Simulation summary

When an In atom (bonded to 5 O; 3.68 Å from the defect) at interstitial H (charge +1; as a hydroxyl; nearest metals In at 2.7 Å, In at 2.8 Å, In at 3.1 Å, In at 3.2 Å and In at 3.2 Å) in amorphous In₂O₃ is calculated with HSE06 on r²SCAN geometries (remark: such values missed their lab check, which had only other elements; a learned potential made the glass; includes a lasting rearrangement of the glass), the quadrupole coupling C_Q of ¹¹⁵In is -209 MHz.
We ran HSE06 on r²SCAN geometries on an In atom (bonded to 5 O at 2.10 to 2.20 Å) in amorphous In-Ga-Zn-O (In:Ga:Zn = 4:2:3) (quenched structure 3, no defects) (remark: such values missed their lab check, which had only other elements; a learned potential made the glass) and found that its quadrupole coupling C_Q of ¹¹⁵In is 202 MHz.
When an In atom (neighbours O at 2.08, 2.10, 2.14, 2.16 and 2.25 Å; nearest metal In at 3.16 Å; 2.79 Å from the defect) at interstitial H (charge +1; as a hydroxyl; nearest metals Zn at 2.4 Å, In at 2.8 Å, Zn at 2.8 Å, Zn at 2.8 Å and In at 2.9 Å) in a-InZnO (In:Zn = 1:5) is calculated with r²SCAN (remark: such values missed their lab check, which had only other elements; a learned potential made the glass; includes a lasting rearrangement of the glass), the quadrupole coupling C_Q of ¹¹⁵In is -224 MHz and the field-gradient asymmetry η is 0.30.
We ran HSE06 on r²SCAN geometries on an In atom (neighbours O at 2.04, 2.11, 2.16 and 2.24 Å; H at 1.78 Å; nearest metal In at 3.09 Å; 1.78 Å from the defect) at interstitial H (charge -1; as H on metal; nearest metals In at 1.8 Å, Ga at 1.9 Å, Ga at 2.5 Å, Ga at 2.8 Å and In at 3.8 Å) in InGaZnO₄ quenched into the amorphous state at 3 K ps⁻¹ (remark: such values missed their lab check, which had only other elements; a learned potential made the glass; usually not the lowest form at this charge; includes a lasting rearrangement of the glass) and found that its quadrupole coupling C_Q of ¹¹⁵In is 219 MHz and its field-gradient asymmetry η is 0.53.
We ran r²SCAN on an In atom (neighbours O at 2.06, 2.06, 2.11 and 2.14 Å; nearest metal Zn at 3.19 Å; 2.31 Å from the defect) at an O vacancy (charge +2; the missing O was bonded to 2 In and 1 Ga; nearest metals In at 2.3 Å, In at 2.4 Å, Ga at 2.6 Å, Zn at 3.4 Å and Ga at 3.5 Å) in amorphous In-Ga-Zn oxide (In:Ga:Zn = 3:1:2) (remark: such values missed their lab check, which had only other elements; a learned potential made the glass) and found that its quadrupole coupling C_Q of ¹¹⁵In is 182 MHz and its field-gradient asymmetry η is 0.51.
When an In atom (bonded to 5 O; 3.76 Å from the defect) at an O vacancy holding one H (charge -1; as H on metal; the missing O was bonded to 2 In and 2 Zn; nearest metals Zn at 1.5 Å, Zn at 2.1 Å, In at 2.5 Å, In at 2.5 Å and In at 2.9 Å) in amorphous In-Ga-Zn-O (In:Ga:Zn = 2:1:1) is calculated with r²SCAN (remark: such values missed their lab check, which had only other elements; a learned potential made the glass; it may ionize in a larger cell; metals trap two of the electrons, and in HSE06 such forms are almost never as stable as charge +1; includes a lasting rearrangement of the glass), the quadrupole coupling C_Q of ¹¹⁵In is 245 MHz and the field-gradient asymmetry η is 0.78.
When an In atom (neighbours O at 2.07, 2.22, 2.27, 2.27 and 2.37 Å; H at 1.73 Å; nearest metal Zn at 2.90 Å; 1.73 Å from the defect) at an O vacancy holding one H (charge -1; as H on metal; the missing O was bonded to 3 In and 1 Zn; nearest metals In at 1.7 Å, Zn at 2.0 Å, Zn at 2.2 Å, Zn at 2.7 Å and Zn at 3.0 Å) in a-InZnO (In:Zn = 1:3) is calculated with LAK on r²SCAN geometries (remark: such values missed their lab check, which had only other elements; a learned potential made the glass; it may ionize in a larger cell; metals trap two of the electrons, and in HSE06 such forms are almost never as stable as charge +1), the quadrupole coupling C_Q of ¹¹⁵In is -421 MHz and the field-gradient asymmetry η is 0.07.
We ran HSE06 on r²SCAN geometries on an In atom (bonded to 6 O; 2.61 Å from the defect) at interstitial H (charge +1; as a hydroxyl; nearest metals In at 2.4 Å, Zn at 2.5 Å, In at 2.6 Å, Zn at 2.9 Å and In at 3.2 Å) in amorphous In-Zn oxide (In:Zn = 5:1) (remark: such values missed their lab check, which had only other elements; a learned potential made the glass) and found that its quadrupole coupling C_Q of ¹¹⁵In is 121 MHz.
We ran LAK on r²SCAN geometries on an In atom (bonded to 5 O; 2.78 Å from the defect) at interstitial H (charge -1; as a hydroxyl; nearest metals In at 2.6 Å, Ga at 2.6 Å, In at 2.8 Å, In at 2.8 Å and In at 3.1 Å) in a-InGaO (In:Ga = 3:1) (remark: such values missed their lab check, which had only other elements; a learned potential made the glass; it may ionize in a larger cell; metals trap two of the electrons, and in HSE06 such forms are almost never as stable as charge +1; includes a lasting rearrangement of the glass; the sign means little, as η is near 1) and found that its quadrupole coupling C_Q of ¹¹⁵In is 140 MHz.
We ran HSE06 on r²SCAN geometries on an In atom (bonded to 6 O; 3.76 Å from the defect) at an O vacancy holding one H (charge +1; as H on metal; the missing O was bonded to 3 In and 1 Zn; nearest metals Zn at 1.9 Å, In at 2.1 Å, In at 2.2 Å, In at 2.4 Å and In at 3.6 Å) in amorphous In-Ga-Zn-O (In:Ga:Zn = 4:1:1) (remark: such values missed their lab check, which had only other elements; a learned potential made the glass) and found that its quadrupole coupling C_Q of ¹¹⁵In is -308 MHz.
We ran LAK on r²SCAN geometries on an In atom (bonded to 6 O; 2.60 Å from the defect) at interstitial H (charge -1; as a hydroxyl; nearest metals In at 2.4 Å, In at 2.6 Å, In at 2.6 Å, Ga at 2.7 Å and In at 3.0 Å) in amorphous In-Ga-Zn oxide (In:Ga:Zn = 5:1:3) (remark: such values missed their lab check, which had only other elements; a learned potential made the glass; the structure isn't a minimum in HSE06; it may ionize in a larger cell; metals trap two of the electrons, and in HSE06 such forms are almost never as stable as charge +1) and found that its quadrupole coupling C_Q of ¹¹⁵In is 194 MHz.
We ran LAK on r²SCAN geometries on an In atom (bonded to 6 O; 3.02 Å from the defect) at an O vacancy holding two H (charge +2; as one H on metal and a hydroxyl; the missing O was bonded to 1 Ga and 3 Zn; nearest metals Zn at 1.8 Å, Zn at 1.9 Å, Zn at 2.1 Å, Ga at 2.4 Å and In at 3.4 Å) in amorphous In-Ga-Zn-O (In:Ga:Zn = 1:2:1) (remark: such values missed their lab check, which had only other elements; a learned potential made the glass) and found that its quadrupole coupling C_Q of ¹¹⁵In is 252 MHz.